DFT results

| Crystal | Symmetry | Functional | Result |
|---|---|---|---|
| orthorhombic AgBiSeBr2 | No. 63 | r²SCAN+D4 | maximum phonon frequency ω_max at the Gamma point (no NAC) 218 cm⁻¹ |
| tetragonal Lu5YCu4 | No. 83 | r2SCAN meta-GGA | maximum phonon frequency ω_max at the Gamma point (no NAC) 146 cm⁻¹; min. optical phonon freq. 37 cm⁻¹; ν(Y) for oscillation in unison with its own images 98 cm⁻¹ |
| orthorhombic SnBrF | No. 62 | r²SCAN+rVV10 | maximum phonon frequency ω_max at the Gamma point (no NAC) 317 cm⁻¹; phonon frequency ω of the strongest Raman-active mode with 120 < ω < 400 cm⁻¹ 159 cm⁻¹; Raman scattering efficiency of the strongest peak in the 120–400 cm⁻¹ range 1739.8 10⁻⁹ per cm and steradian; combined scattering efficiency of all Raman peaks from 120 to 400 cm⁻¹ (longitudinal optical phonons omitted) 2238.4 10⁻⁹ per cm and steradian; area of the most intense Raman band in the 120–400 cm⁻¹ range as a percentage of the full-spectrum area 55 % |
| tetragonal ThW2O8 | No. 87 | r2SCAN meta-GGA | maximum phonon frequency ω_max at the Gamma point (no NAC) 1016 cm⁻¹; phonon frequency ω of the strongest Raman-active mode with 700 < ω < 1400 cm⁻¹ 806 cm⁻¹; Raman scattering efficiency of the strongest peak in the 700–1400 cm⁻¹ range 174.6 10⁻⁹ per cm and steradian; combined scattering efficiency of all Raman peaks from 700 to 1400 cm⁻¹ (longitudinal optical phonons omitted) 382.1 10⁻⁹ per cm and steradian; area of the most intense Raman band in the 700–1400 cm⁻¹ range as a percentage of the full-spectrum area 27 % |
| cubic CaCuPb3 | No. 221 | r2SCAN meta-GGA | maximum phonon frequency ω_max at the Gamma point (no NAC) 180 cm⁻¹; min. optical phonon freq. -59 cm⁻¹ |
| triclinic ScMgP8 | No. 2 | r2SCAN meta-GGA | maximum phonon frequency ω_max at the Gamma point (no NAC) 461 cm⁻¹; min. optical phonon freq. 117 cm⁻¹; root-mean-square vibrational frequency 302 cm⁻¹ |
| orthorhombic GeH3F | No. 36 | r²SCAN+rVV10 | maximum phonon frequency ω_max at the Gamma point (no NAC) 2232 cm⁻¹ |
| tetragonal KInCl4 | No. 88 | r2SCAN meta-GGA | maximum phonon frequency ω_max at the Gamma point (no NAC) 317 cm⁻¹; phonon frequency ω of the strongest Raman-active mode with 120 < ω < 400 cm⁻¹ 303 cm⁻¹; Raman scattering efficiency of the strongest peak in the 120–400 cm⁻¹ range 193.9 10⁻⁹ per cm and steradian; combined scattering efficiency of all Raman peaks from 120 to 400 cm⁻¹ (longitudinal optical phonons omitted) 305.0 10⁻⁹ per cm and steradian; area of the most intense Raman band in the 120–400 cm⁻¹ range as a percentage of the full-spectrum area 43 % |